Computed values

Calculations on Li3WO4(OH) (space group #2) with r2SCAN meta-GGA yield a mean atomic volume of 9 A^3/atom.

With r²SCAN+rVV10, we obtain for Ag2PtSe3 (space group P-31m) (no spin) a mean atomic volume of 23 A^3/atom.

With r²SCAN+rVV10, we obtain for HgThMoSe6 (space group #1) a mean atomic volume of 27 A^3/atom.

Calculations on Ba2HgSb2 (space group #72) with r2SCAN meta-GGA yield a mean atomic volume of 39 A^3/atom.

With r²SCAN+rVV10, we obtain for HfAsTe (space group #71) a mean atomic volume of 23 A^3/atom.

Calculations on Na2FeAlMo2O10 (space group P-1) with r²SCAN+U yield a mean atomic volume of 12 A^3/atom.

With r2SCAN meta-GGA, we obtain for ZnGeC (space group #14) a mean atomic volume of 16 A^3/atom.

With r2SCAN meta-GGA, we obtain for AlB8 (space group #12) a mean atomic volume of 8 A^3/atom.

With r²SCAN+rVV10, we obtain for CoMnSe3 (space group #31) a mean atomic volume of 19 A^3/atom.

Calculations on K3CoFe3O8 (space group P1) with HSE06 hybrid DFT yield a mean atomic volume of 17 A^3/atom.

With r2SCAN meta-GGA, we obtain for Lu2Zr2O7 (space group #38) a mean atomic volume of 12 A^3/atom.

Calculations on NbWCo2 (space group #147) with r2SCAN meta-GGA yield a mean atomic volume of 14 A^3/atom.

With r²SCAN+rVV10, we obtain for BiPd2ZrS6 (space group #10) a mean atomic volume of 21 A^3/atom.

With r²SCAN+rVV10, we obtain for GaGeF7 (space group #14) a mean atomic volume of 11 A^3/atom.

With r²SCAN+rVV10, we obtain for Mn2VTe5 (space group #5) a mean atomic volume of 27 A^3/atom.

Calculations on Ga2ZrO3 (space group #162) with r2SCAN meta-GGA yield a mean atomic volume of 15 A^3/atom.

With r²SCAN+rVV10, we obtain for Ag2ZnSnS3 (space group #5) a mean atomic volume of 21 A^3/atom.

With r2SCAN meta-GGA, we obtain for HfTaIr6 (space group Fm-3m) a mean atomic volume of 15 A^3/atom.

Calculations on Cu2CoSbO5 (space group #2) with r²SCAN+U+rVV10 yield a mean atomic volume of 11 A^3/atom.

Calculations on TiTaC (space group #11) with r2SCAN meta-GGA yield a mean atomic volume of 13 A^3/atom.

Calculations on WSi2O7 (space group #5) with r²SCAN+rVV10 yield a mean atomic volume of 13 A^3/atom.

Calculations on CoSnWO6 (space group #102) with r²SCAN+U+rVV10 yield a mean atomic volume of 11 A^3/atom.

With r²SCAN+U, we obtain for Li5Ni2Sc2RuO10 (space group #5) a mean atomic volume of 9 A^3/atom.

With rev-vdW-DF2, we obtain for CaSn2P2 (space group #166) a mean atomic volume of 25 A^3/atom.

Calculations on MgFeAs (space group #129) with r2SCAN meta-GGA yield a mean atomic volume of 16 A^3/atom.

With r2SCAN meta-GGA, we obtain for SrInAlO4 (space group #62) a mean atomic volume of 15 A^3/atom.

With r2SCAN meta-GGA, we obtain for SrAgAl (space group P63/mmc) a mean atomic volume of 27 A^3/atom.

Calculations on Ni2Cu3Bi3 (space group P3) with r²SCAN+rVV10 yield a mean atomic volume of 20 A^3/atom.

Calculations on SrCuC (space group #12) with r2SCAN meta-GGA yield a mean atomic volume of 21 A^3/atom.

Calculations on MnRhO2(SeO3) (space group #14) with HSE06+D3 yield a mean atomic volume of 11 A^3/atom.

With r²SCAN+U+rVV10, we obtain for ZnMn2WO6 (space group #146) a mean atomic volume of 11 A^3/atom.

With r2SCAN meta-GGA, we obtain for Sr5P2O2 (space group Cmcm) a mean atomic volume of 25 A^3/atom.